Simulation summary

Crystal	Space group	System	Method	Density of states within about 0.4 eV of the Fermi level [states/eV per atom]
trigonal W₃ZrS₇Te	P3m1	ε_biax = +1.6% in the (0001) plane	EV93	0.177